Simulation summary

| Formula | Space group | System | Functional | Remark | Density of states within about 0.2 eV of the Fermi level [states/eV per atom] |
|---|---|---|---|---|---|
| Mg2NiAg | P4/mmm | (110) surface, 6.5 Å film | HSE | doubtful | 0.356 |
| Rh2Pd7 | P-31m | (10-10) surface, 4.1 Å film | HSE | - | 0.919 |
| HfNb2P | Cmcm | (010) surface, 14.7 Å film | GGA-PBEsol | - | 0.702 |
| NiV2S4 | C2/m | - | vdW-DF2 | - | 0.713 |
| Ta4GaGeC2 | P-6m2 | - | r²SCAN+SOC | - | 0.354 |
| Au4ZnGe | Fddd | (010) surface, 11.3 Å film | HSE | - | 0.317 |
| La2Pd6Al | - | (10-10) thin film, around 10 Å in thickness, indices relative to the ordered structure's axes, outermost La exchanged for Lu | GGA-PBEsol | - | 0.380 |
| Zr2N | P-3m1 | (10-10) surface, 11.3 Å film | HSE | - | 0.695 |